Computed values

Calculations on GaCoMo4Se5S3 in Cm, monoclinic with r2SCAN (remark: doubtful: the cells may differ in a second way, such as a distortion that only some of them made, so their differences needn't come from the stated change) yield an energy of mixing from Mo4CoGaS8 and Mo4CoGaSe8 in the F-43m structure of 20.78 meV/atom.